crystal  space group  system  functional  remark  result
Mg/Hf co-doped zinc-blende Al₀.₆₇Sc₀.₃₃N (2.08% Mg and 2.08% Hf, as fractions of cation sites)  -  no applied stress, one SQS realization with cell contents Al₃₀Sc₁₆HfMgN₄₈  r²SCAN+rVV10  -  mean Bader charge of Al 2.48 e; mean Bader charge of Sc 1.86 e; mean Bader charge of Mg 1.69 e; mean Bader charge of Hf 2.29 e; mean Bader charge of N -2.26 e
Mo_5 on fully CH₃-terminated Si(111) (one CH₃ on each top Si atom)  -  lowest-energy structure found, unreacted with the surface  rev-vdW-DF2  the same calculation in r2SCAN+rVV10 missed its lab check; rests on an intact structure that is metastable against reacting with the surface  energy per atom relative to the bulk metal 3.34 eV; binding energy per atom against free atoms (positive if bound) 3.42 eV; energy to split into adsorbed clusters of 3 and 2 atoms 4.71 eV
titanium aluminide (TiAl)  P4/mmm  free-standing (111) slab, 0.46 nm thick,, 2 atomic monolayers, 4-atom cell indexing  r2SCAN meta-GGA  a lower magnetic state may have been missed; magnetic here, unlike the bulk, perhaps spuriously  largest atomic magnetic moment 1.19 μB; lowest atomic magnetic moment (negative if opposed to the largest) -0.01 μB; net sum of the atomic magnetic moments (per 4-atom cell) 2.36 μB
non-crystalline HfO₂ with an areal fluorine density of 6.7 atoms nm⁻²  -  inhibitor layer of aniline (bound by aniline → aniline*), 1.19 nm² slab cell, inhibitor loading 0.8 molecules/nm²  r²SCAN+rVV10  one patch of a glass that a learned potential made; the slab has a lower form  highest occupied level of the slab (relative to vacuum) -6.21 eV; lowest unoccupied level of the slab (relative to vacuum) -2.26 eV
amorphous SiO2 with 4.1 OH per nm²  -  reaction [C2H3O2]* + HfCp2Me2 → Me* + [C2H3O2]Hf(C5H5)2Me (HfCp2Me2 = bis(cyclopentadienyl)dimethylhafnium) at a full inhibitor layer of acetic acid (bound by AcOH + OH* → C2H3O2* + H2O; 3.4 per nm²), 1.45 nm² cell, gas at 10 Pa  transition-state theory on rev-vdW-DF2//r²SCAN+rVV10  not checked against measurements; one patch of a glass that a learned potential made; the separated products may be too high; the slab has a lower form; with estimated vibrations  Arrhenius activation energy of desorption of the gaseous product (250 °C) 0.64 eV; log10 of the rate constant of desorption of the gaseous product in s⁻¹ (250 °C) 12.9
gas-phase reaction SiMe2(NMe2)2 + HF → SiMeF(NMe2)2 + CH4  -  -  transition-state theory on ωB97M(2)//PBE0-D3(BJ)  not checked against measurements; the barrier from the reactants' complex may be much higher  log10 of the rate per molecule in s⁻¹ under 100 Pa of the co-reactant (200 °C) -13.4; log10 of the rate per molecule in s⁻¹ under 100 Pa of the co-reactant (300 °C) -10.7; log10 of the rate per molecule in s⁻¹ under 100 Pa of the co-reactant (400 °C) -8.7
CH₃CC(O)CHC adsorbate on Ru(0001)  -  -  r²SCAN+rVV10//rev-vdW-DF2  the same calculation in rev-vdW-DF2 missed its lab check  formation energy (against CH4(g), H2O(g) and H2(g)) 5.21 eV
Ag on Hf(0001) in pseudomorphic registry  -  -  r²SCAN+rVV10  -  biaxial misfit strain (positive if stretched) (against its own fcc (111)) 10.5 %
monoclinic zirconia  -  Ti in an interstitial position  r2SCAN meta-GGA  this charge state isn't settled  Bader charge of the Ti atom (defect charge 0) 1.32 e
α-Al2O3  R-3c  interstitial Co, net spin 2 μB at charge +1 and 1 μB at charge 0  HSE06 hybrid DFT  one charge is never the lowest (negative U); such energies were too low in their lab check  vertical photoionization energy (electron release from charge 0) 3.21 eV; vertical emission energy if radiative (hole capture at charge 0) 4.91 eV
gas-phase fragmentation of the CFBr₂I⁻ anion to CFBrI⁻ and atomic bromine  -  -  ωB97M-V//ωB97X-D3(BJ)  not checked against measurements  dissociation energy at 0 K 1.72 eV
amorphous mixed oxide of indium, gallium and zinc in the atomic proportions 2:1:1  -  Ga atom (bonded to 5 O; 3.37 Å from the defect) at an O vacancy holding one H (charge -1; as H on metal; the missing O was bonded to 1 Ga and 2 Zn; nearest metals Zn at 1.6 Å, Ga at 1.6 Å, Zn at 2.2 Å, Zn at 2.6 Å and In at 3.3 Å)  r2SCAN meta-GGA  such values missed their lab check; a learned potential made the glass; the structure isn't a minimum in HSE06; it may ionize in a larger cell; metals trap two of the electrons, and in HSE06 such forms are almost never as stable as charge +1  quadrupole coupling C_Q of ⁷¹Ga 14.0 MHz; field-gradient asymmetry η 0.45
Ge(111), with one H on each top Ge atom  -  etch step (*Ge)SiI3 + HF(g) + H2O(g) → *GeH + H2O(g) + SiI3F(g) (HF breaking the last Si-Ge back bond, with H2O as the proton's relay), 1.25 nm² cell  rev-vdW-DF2//r²SCAN+rVV10  r2SCAN+rVV10 missed its lab check on barriers; a higher saddle may lie on the way; the saddle covers only part of the step  activation barrier (from the adsorbed state) 1.60 eV; transition-state energy (relative to the separated reactants) 0.82 eV; reverse barrier (from the adsorbed products) 1.78 eV
monolayer MoS2 on a polar monolayer of CuBiP2S6  -  2×2 on 1×1 cells, the polar layer strained to fit, the polar layer's dipole away from MoS2, which lies on its side without the Cu  HSE06 on r²SCAN+rVV10 geometries  not checked against measurements  valence band offset (MoS2's edge minus the polar layer's) 0.553 eV; valence band edge of MoS2 relative to the vacuum below the polar layer -6.007 eV; conduction band edge of MoS2 relative to the vacuum below the polar layer -3.903 eV
a-InGaZnO₄ (cooling rate 270 K/ps)  -  Zn atom (bonded to 4 O; 3.62 Å from the defect) at interstitial H (charge -1; as a hydroxyl; nearest metals Ga at 2.4 Å, In at 2.5 Å, Zn at 2.6 Å, In at 2.7 Å and Zn at 2.7 Å)  r2SCAN meta-GGA  such values missed their lab check; a learned potential made the glass; it may ionize in a larger cell; metals trap two of the electrons, and in HSE06 such forms are almost never as stable as charge +1; includes a lasting rearrangement of the glass  quadrupole coupling C_Q of ⁶⁷Zn -23.9 MHz; field-gradient asymmetry η 0.71
one Mg atom on free-standing graphene with a six-atom hole (one ring) whose 6 rim atoms are replaced by O  -  -  RPBE on r²SCAN+rVV10 geometries  the same calculation in r2SCAN+rVV10 missed its lab check  binding energy (at its deepest site, against the free atom, positive if bound) -0.04 eV; energy relative to the free atom (at the transition state for passing through) 0.56 eV; energy relative to an adatom on the pristine sheet (at its deepest site) -0.01 eV; energy relative to an adatom on the pristine sheet (at the transition state for passing through) 0.51 eV
bare Cu(111) versus methylated amorphous SiO2 (a model of SiOCH), with 2.8 Si-CH3 and 1.4 OH per nm²  -  initial uptake of RuO4 after the inhibitor HCOOH (100 Pa; a layer with a one-molecule gap in each cell wherever it stays), precursor at 10 Pa  transition-state theory on rev-vdW-DF2//r²SCAN+rVV10 (no better than guessing on published processes)  this method missed its lab check on sticking probabilities; first steps on ideal surfaces, not a film's selectivity; one patch of a glass that a learned potential made; the slab may have a lower form; this approach missed its lab check on selectivity; uptake on SiOCH may be too low  log10 of the uptake rate on Cu(111) over that on SiOCH (350 °C) 6.3
gaseous Ru(C2H4)Cp(CO)2  -  -  ωB97M-V//ωB97X-D3(BJ)  -  ground-state spin multiplicity 2
amorphous mixed oxide of indium, gallium and zinc in the atomic proportions 4:2:3  -  In atom (neighbours O at 2.03, 2.14, 2.14 and 2.23 Å; H at 1.86 Å; nearest metal Ga at 3.12 Å; 1.86 Å from the defect) at an O vacancy holding one H (charge +1; as H on metal; the missing O was bonded to 3 In; nearest metals In at 2.0 Å, In at 2.2 Å, In at 2.2 Å, Ga at 3.0 Å and Zn at 3.1 Å)  r2SCAN meta-GGA  not checked against measurements; a learned potential made the glass; without the cell's charged background, about 0.2 eV higher per unit of positive charge; with the core hole its sign may differ  initial-state In 1s binding-energy shift (relative to its element's mean in the defect-free film) 0.25 eV; initial-state In 1s binding-energy shift (relative to the same atom without the defect) 0.57 eV
Lu,Nb-codoped polar orthorhombic ZrO₂ (Pca2₁) with 6.25% Lu and 6.25% Nb on the cation sites  -  zero stress, single Zr₂₈Lu₂Nb₂O₆₄ SQS, lowest-energy unconstrained switching path found, 32 f.u. reversed  DFT-LDA  not checked against measurements; its saddle is one of uniform reversal  switching barrier 31.6 meV per formula unit
SiCl₂(CH₃)₂ adsorbate on Ir(111)  -  -  detailed balance with unit sticking on optB88-vdW//rev-vdW-DF2  the same calculation in rev-vdW-DF2 missed its lab check on binding energies  log10 of the desorption rate constant in s⁻¹ (200 °C) 9.7; log10 of the desorption rate constant in s⁻¹ (300 °C) 10.8; log10 of the desorption rate constant in s⁻¹ (400 °C) 11.5
CH₂NCH₂* dissociation into CH₂N* and CH₂* on the Hf/N-terminated HfN(100) surface  -  -  rev-vdW-DF2  the program warned about an electronic state  N-C distance in the transition state (breaking bond) 2.11 Å; magnitude of the transition state's imaginary frequency (rigid slab) 326 cm-1; net Bader charge on the adsorbate in the transition state -1.59 e; zero-point correction to the forward barrier -0.13 eV
Si(nPr)(OMe)3 adsorbed on amorphous Si2N2O with 1.7 NH2, 3.4 OH and 3.4 NH per nm²  -  adsorbed without dissociation, 0.85/nm²  r²SCAN+rVV10  one small patch, and a learned potential made the glass; the surface is metastable, as it has a lower form  net Bader charge on the adsorbate 0.01 e; vacuum level shift on adsorption -0.51 eV
gaseous Ga(EtCp)Me2  -  name: (ethylcyclopentadienyl)dimethylgallium  ωB97X-D3(BJ)  -  zero-point energy 5.792 eV